DFT results

clean (111)-oriented platinum surface, one impact of a neutral 14.3 eV Xe atom, target at 0 K, bombarded at 45° to the normal, line of incidence 1.61 and 0.84 Å from two Pt atoms in the top surface plane, when the incident particle experiences the largest force
functional: r²SCAN molecular dynamics
remark: one trajectory, not a mean
force on the bombarding species: 17.1 eV/Å
rNN(projectile–Pt): 2.07 Å
projectile depth below the topmost host atom (negative if above): -1.98 Å
projectile KE: 9.81 eV

F-Si(100)(2×1) with one Si-F bond on each dimer atom, one impact of a neutral 25 eV Ar atom, incident along the normal, aimed at a point 0.1 Å from the middle of the widest gap between the top atoms, on a line that passes 1.89 Å from Si 1.2 Å below the top and 0.15 Å from Si 2.5 Å below the top, slab at 0 K, at the moment of the greatest force on the projectile
functional: r²SCAN molecular dynamics
remark: one trajectory, not a mean
force on the bombarding species: 25.8 eV/Å
rNN(projectile–Si): 1.61 Å
projectile KE: 5.56 eV

clean (100)-oriented tungsten surface, one impact of a neutral 25 eV He atom, incident along the normal, on a line that passes 1.19 Å from W at the top and 1.11 Å from W 1.5 Å below the top, slab at 0 K, at the moment of the greatest force on the projectile
functional: r²SCAN molecular dynamics
remark: one trajectory, not a mean
force on the bombarding species: 79.4 eV/Å
rNN(projectile–W): 1.05 Å
projectile depth below the topmost host atom (negative if above): 0.69 Å
projectile KE: 4.50 eV

graphite(0001), one impact of a neutral 5 eV Ar atom, incident at 60° from the normal, on a line that passes 1.80 Å from C at the top and 0.95 Å from C at the top, slab at 0 K, at the moment of the greatest force on the projectile
functional: r²SCAN molecular dynamics
remark: one trajectory, not a mean
force on the bombarding species: 3.0 eV/Å
rNN(projectile–C): 2.54 Å
projectile depth below the topmost host atom (negative if above): -2.32 Å